| formula | space group | theory | formation energy [eV per atom] |
|---|---|---|---|
| potassium sodium plutonium fluoride K2NaPuF6 | Fm-3m | r2SCAN | -3.37 |
| niobium vanadium cobalt antimonide NbV2Co3Sb3 | Imm2 | PBE | -0.21 |
| ZrFeCoAl intermetallic | F-43m | r2SCAN | -0.32 |
| ScWO4 | Cm | r²SCAN+U | -2.87 |
| NiPd2Bi2 intermetallic | P-6m2 | r2SCAN | -0.10 |
| magnesium titanium nickel antimonide MgTiNi2Sb2 | P-4m2 | PBE | -0.55 |
| gadolinium palladium oxide Gd2Pd2O5 | P42/m | r2SCAN | -2.36 |
| barium calcium mercury arsenide BaCaHgAs2 | C2/m | r²SCAN+rVV10 | -0.97 |
| manganese iridium carbide MnIr3C | R3m | PBE | 0.25 |
| strontium thulium oxide Sr3Tm2O6 | R3 | r2SCAN | -3.37 |
| lead lutetium gold sulfide PbLuAuS3 | Cmc21 | rev-vdW-DF2 | -1.07 |
| Mn4FeIr intermetallic | P4/mmm | r2SCAN | -0.17 |
| ordered CuGa0.5Al0.5Se2 | I-4 | r²SCANh | -0.72 |
| SbBr4Cl | C2/m | r²SCAN+D4 | -0.49 |
| sodium barium gadolinium telluride NaBa2GdTe4 | I4/mmm | r²SCAN+rVV10 | -1.74 |
| sodium magnesium vanadium oxide NaMgVO4 | R-3 | r2SCAN | -2.66 |
| CoFeSeS3 | Pm | r2SCAN | -0.41 |
| barium mercury tin telluride BaHgSnTe4 | I-4 | r²SCAN+rVV10 | -0.72 |
| manganese molybdenum chloride Mn2MoCl7 | C2 | r²SCAN+rVV10 | -1.47 |
| cesium manganese fluoride CsMnF4 | Pbam | r²SCAN+U | -2.97 |
| NaLaOsN4 | P21 | r2SCAN | -0.50 |
| silver palladium oxide Ag3Pd3O8 | R-3m | r2SCAN | -0.35 |
| MnCrO(PO4) | C2/c | r²SCAN+U | -2.40 |
| CaIn2Pb2 intermetallic | Cmmm | r²SCAN+rVV10 | -0.31 |